crystal, symmetry, functional, remark, highest-frequency Γ mode without LO–TO splitting [cm⁻¹]
tetragonal calcium indium arsenide CaInAs, No. 129, PET-OMAD-S (machine-learned potential), without LO-TO splitting, 218
tetragonal Zr-Nb-Mn compound ZrNb4Mn5, No. 123, r2SCAN meta-GGA, without LO-TO splitting, 312